Computed values

| crystal | symmetry | case | theory | remark | surface energy [J/m2] |
|---|---|---|---|---|---|
| MgSc3Ru2 | P4/mmm | (110) surface, 6.8 Å film | HSE | doubtful: it includes the strain energy of another functional's geometry | 1.78 |
| SrZn2F6 | P-31m, trigonal | (11-20) surface plane, film thickness 8.0 Å | r2SCAN+D3(BJ)-ATM | - | 0.71 |
| TlGaO2 | Ima2, orthorhombic | (010) surface plane, film thickness 12.0 Å | r²SCAN | - | 0.90 |
| CsRu2As2 | I4/mmm, tetragonal | (101) surface plane, film thickness 11.6 Å | r²SCAN | - | 1.09 |
| Cu2HfP2 | P-3m1, trigonal | (11-20) surface plane, film thickness 9.4 Å | HSE | doubtful: it includes the strain energy of another functional's geometry | 1.22 |
| CaTaNO2 | I4/mcm, tetragonal | (100) surface plane, film thickness 8.1 Å | r2SCAN+D3(BJ) | - | 1.61 |
| RuNi2Ga3 | P4/mmm, tetragonal | (101) surface plane, film thickness 8.4 Å | HSE | doubtful: it includes the strain energy of another functional's geometry | 2.04 |
| Ti3FeRh2 | P4/mmm | (110) surface, 8.2 Å film | rMS-RPBEl | doubtful: it includes the strain energy of another functional's geometry | 2.18 |
| Ag2ZnF5 | Cmcm, orthorhombic | (001) surface plane, film thickness 10.6 Å | HSE | doubtful: it includes the strain energy of another functional's geometry | 0.08 |
| Ag3Zn3Al | P6_3/m, hexagonal | (0001) surface plane, film thickness 11.1 Å | r²SCAN | - | 0.90 |
| Zr2ZnIn | I4/mmm, tetragonal | (100) surface plane, film thickness 10.8 Å | LDA (VWN) | doubtful: it includes the strain energy of another functional's geometry | 1.70 |
| Ba2PtSi | Amm2, orthorhombic | (010) surface plane, film thickness 5.0 Å | r²SCAN | - | 0.45 |
| Ba2SrGe6 | Immm, orthorhombic | (100) surface plane, film thickness 9.3 Å | GAM | doubtful: it includes the strain energy of another functional's geometry | 0.50 |
| tetragonal Cu2CdGeSe4 | - | (100) surface plane, film thickness 8.6 Å | PET-MAD-S 1.6 (machine-learned potential) | - | 0.75 |
| Fe3Co4Ge2 | P-3m1, trigonal | (0001) surface plane, film thickness 7.4 Å | GGA-PBEsol | - | 2.54 |
| PtAu3 | R-3m, rhombohedral | (11-20) surface plane, film thickness 7.1 Å | r²SCAN | - | 1.34 |
| α-V2O5 | Pmmn | (100) surface, 3.5 Å film | PET-OMat-S (machine-learned potential) | - | 0.37 |
| CdNiF4 | Cmmm | (100) surface, 10.4 Å film | PBEsol+U | doubtful: it includes the strain energy of another functional's geometry | 0.64 |
| PdPt2Sb2 | R-3m, rhombohedral | (11-20) surface plane, film thickness 8.0 Å | SG4 | doubtful: it includes the strain energy of another functional's geometry | 1.35 |
| ZrPtSi | P6_3mc, hexagonal | (10-10) surface plane, film thickness 3.6 Å | HSE | doubtful: it includes the strain energy of another functional's geometry | 2.28 |
| CsClF6 | R-3, rhombohedral | (11-20) surface plane, film thickness 15.8 Å | r2SCAN-L | doubtful: it includes the strain energy of another functional's geometry | 0.10 |
| MgAg2Cu | Fm-3m, cubic | (110) surface plane, film thickness 4.4 Å | rev-vdW-DF2 | doubtful: it includes the strain energy of another functional's geometry | 1.02 |
| Y4SiAs2Se | I-4m2, tetragonal | (100) surface plane, film thickness 14.3 Å | r²SCAN | - | 0.74 |
| NaNiO2 | P2_1/c, monoclinic | (010) surface plane, film thickness 4.5 Å | HSE | doubtful: it includes the strain energy of another functional's geometry | 1.24 |
| Ti4CoPd | P4/mmm | (110) surface, 8.5 Å film | r2SCAN+rVV10 | doubtful: it includes the strain energy of another functional's geometry | 2.32 |
| CaRuAsF | P4/nmm, tetragonal | (100) surface plane, film thickness 4.0 Å | HSE | doubtful: it includes the strain energy of another functional's geometry | 1.19 |
| NiAs-type NbS | - | (10-10) surface plane, film thickness 14.1 Å | HSE | doubtful: it includes the strain energy of another functional's geometry | 0.89 |
| TiTa2WN4 | P3m1, trigonal | (11-20) surface plane, film thickness 4.3 Å | r²SCAN | - | 3.17 |
| Rb2HOBr | P21/m | (010) surface, 4.4 Å film | GGA-PBEsol | - | 0.20 |
| B5P2AsSb2 | C2, monoclinic | (100) surface plane, film thickness 7.7 Å | r²SCAN | - | 1.85 |
| Mn4GeS8 | F-43m, cubic | (001) surface plane, film thickness 4.6 Å | GGA-PBEsol | - | 0.27 |
| SrSc2In3 | P4/mmm, tetragonal | (101) surface plane, film thickness 3.5 Å | HSE | doubtful: it includes the strain energy of another functional's geometry | 1.10 |